Computed values

We ran r²SCAN on r²SCAN+rVV10 geometries on the reaction Si-O + H2 → Si-H + H-O of one molecule with one Si-O bond in a-SiO2 after densification (via the lowest-energy TS located among the bonds studied) (remark: barely checked against measurements; the glass is a bond-switching model; probably about 0.2 eV too low, to judge by coupled cluster on molecules) and found that its activation energy relative to the molecule's lowest-energy state next to the bond is 1.66 eV.